{"compound": "NbSiP", "space_group": "Pnma", "system": "(101) surface", "method": "the study of adsorption in BEEF-vdW (on RPBE's structures)", "spread of the adsorption energy of H over BEEF-vdW's ensemble [eV]": 0.10}